{"formula": "MoCr", "sg": "Cmmm", "case": "(010) surface, 12.8 Å film", "xc": "optB86b-vdW", "density of states within about 0.2 eV of the Fermi level [states/eV per atom]": 0.842}
{"formula": "La4Ag2As4SO", "sg": "Cm", "xc": "BEEF-vdW", "remark": "doubtful: it includes the strain energy of another functional's geometry", "energy of mixing from La2AgAs2O and La2AgAs2S in the C2/m structure [meV/atom]": 37.67}